C<sub>4</sub>RhY<sub>3</sub> in No. 71 by r²SCAN => ε′(633 nm) 4.8, imaginary permittivity ε″ at 633 nm 18
Ca3IrAg2 in Cmmm by r²SCAN => ε′(633 nm) -10, imaginary permittivity ε″ at 633 nm 11
Ag2SF in Imma by r²SCAN => ε′(633 nm) -2.3, imaginary permittivity ε″ at 633 nm 4.5
Ga<sub>8</sub>Y<sub>2</sub>Zn in No. 123 by r²SCAN => ε′(633 nm) -17, imaginary permittivity ε″ at 633 nm 33